Simulation summary

Task: estimate the r2SCAN meta-GGA result for the (110) facet of tetragonal GaCu$_{2}$Ti$_{3}$ [P4/mmm, No. 123] (slab thickness = 3.9 Å).
Answer: surface energy per unit area 1.76 J m-2

Task: estimate the HISS result for the (110) facet of monoclinic AuO [P2$_{1}$/c, No. 14] (slab thickness = 10.9 Å) (remark: doubtful: it includes the strain energy of another functional's geometry).
Answer: surface energy per unit area 1.32 J m-2

Q: What does HSE06 hybrid DFT give for the (11-20) facet of hexagonal FeTaGe [P6$_{3}$mc, No. 186] (slab thickness = 4.1 Å) (remark: doubtful: it includes the strain energy of another functional's geometry)?
A: The surface energy per unit area is 1.34 J m-2.

Task: estimate the r2SCAN meta-GGA result for the (110) facet of tetragonal Mn$_{3}$Nb$_{2}$Ti [P4/mmm, No. 123] (slab thickness = 4.2 Å) (remark: doubtful: it includes the strain energy of another functional's geometry).
Answer: surface energy per unit area 2.18 J m-2

Task: estimate the r2SCAN meta-GGA result for the (100) facet of tetragonal ScYTe [P4/nmm, No. 129] (slab thickness = 12.6 Å).
Answer: surface energy per unit area 0.90 J m-2

Task: estimate the PET-OMat-S (machine-learned potential) result for the (100) facet of tetragonal Rb$_{2}$PBr$_{5}$ [I4mm, No. 107] (slab thickness = 15.4 Å).
Answer: surface energy per unit area 0.06 J m-2

Q: What does vdW-DF3-opt1 give for the (001) facet of orthorhombic LiO$_{2}$ (lithium superoxide) [Pbca, No. 61] (slab thickness = 3.7 Å) (remark: doubtful: it includes the strain energy of another functional's geometry)?
A: The surface energy per unit area is 0.46 J m-2.

Q: What does PBEsol+D3(BJ) give for the (010) facet of orthorhombic Zn$_{2}$MgSSe$_{2}$ [Imm2, No. 44] (slab thickness = 10.0 Å) (remark: doubtful: it includes the strain energy of another functional's geometry)?
A: The surface energy per unit area is 0.72 J m-2.